Computed values

With GGA-PBEsol, we obtain for TaPd5 in C2/m (remark: without LO-TO splitting) an ω_max(Γ) of 217 cm^-1.

Calculations on Be5Zr in P6/mmm with rSCAN yield a DOS near EF (about ±0.2 eV) of 0.262 states/eV per atom.

Calculations on TiAuAl in P-6m2 with HSE yield a DOS near EF (about ±0.2 eV) of 0.436 states/eV per atom, an avg. Fermi velocity vF of 4.872 10⁵ m/s, a Hill-averaged shear modulus GH of 68.59 GPa, a Young's modulus (Voigt–Reuss–Hill average) of 177.5 GPa, an elastic modulus C11 of 256.5 GPa and an elastic modulus C12 of 116.5 GPa.

Calculations on CdHgS2 in R3m (on the lattice of CdHgSe2) with AM05 yield a calculated E_gap of 0.00 eV.

With SCAN, we obtain for Na3TaSSe3 in R3m (remark: doubtful: it includes the strain energy of another functional's geometry) a ΔHf of -1.14 eV per atom.

With TM, we obtain for FeNiCu2 in P4mm a calculated E_gap of 0.00 eV.

With GGA-PBEsol, we obtain for HfZr2Pd in P4/mmm an electron-phonon resistivity at 300 K of 35.1 micro-ohm cm.

With rVV10, we obtain for ZnWSe4 in C2/c a mean atomic volume of 25.9 A^3/atom.

Calculations on Mg5ZnO6 in P-3m1 (+2.25% biaxial strain in the (0001) plane, other dimensions held) with GGA-PBEsol yield a strain energy Es of 11.22 meV per atom and a mean in-plane stress (negative in compression) of 8.488 GPa.

Calculations on TaNb3C2As2 in P3m1 (on the lattice of TaNb3C2P2) with GGA-PBEsol yield a lowest optical phonon frequency at Γ (imaginary shown as negative) of 117.0 cm^-1.

Calculations on YGaO2Se in P4mm with GGA-PBEsol yield a calculated E_gap of 0.99 eV.

Calculations on CaCd2Zn2Te5 in R3m (+1.5% uniaxial strain along [0001]) with r²SCAN yield a lowest optical phonon frequency at Γ (imaginary shown as negative) of 13.21 cm^-1.

With r²SCAN, we obtain for MgZn2Ga3 in Cmmm a DOS near EF (about ±0.2 eV) of 0.324 states/eV per atom.

Calculations on GdFClI in R3m with HISS yield a maximum local spin moment of 6.962 μ_B.

Calculations on AlB2PAs2 in Imm2 with PET-MAD-S 1.6 (machine-learned potential) (remark: without LO-TO splitting) yield an ω_max(Γ) of 684 cm^-1.

With r2SCAN+D3(BJ)-ATM, we obtain for In3AlP3As in Amm2 (+2.4% biaxial strain in the (010) plane, other dimensions held) a strain energy Es of 14.58 meV per atom and a mean in-plane stress (negative in compression) of 3.743 GPa.